Simulation summary

(101) surface of α-cristobalite SiO2 with 4.9 Q³ silanols/nm², band of the torsion of OH bonded to Si (mixed with the bend of OH bonded to Hf; the higher in wavenumber of 2 such; one mode per cell) at the reacting site before the step O-Hf(C5H5)(OH)2* + H2O → O-Hf(OH)3* + CpH (earlier: HfCp(NMe2)3 binds at O-H and loses NMe2 as HNMe2, then H2O replaces the grafted group's NMe2 with OH, releasing HNMe2 (twice)), cell covering 1.6 square nanometres by r²SCAN+rVV10 (remark: such values missed their lab check in r2SCAN+rVV10) → harmonic wavenumber 870 cm-1
hydroxylated m-HfO2(-111) with 2.3 terminal and 2.3 bridging OH groups per nm², band of the Zr-O stretch of OH bonded to Hf and Zr (mixed with the bend of OH bonded to Hf and Zr; one mode per cell) at the reacting site after the step O-H* + ZrCl4 → O-ZrCl3* + HCl, cell covering 1.3 square nanometres by DFT (PBEsol) (remark: such values missed their lab check in r2SCAN+rVV10; the product may have lower forms; less sure, as it couples to atoms that were held) → harmonic wavenumber 588 cm-1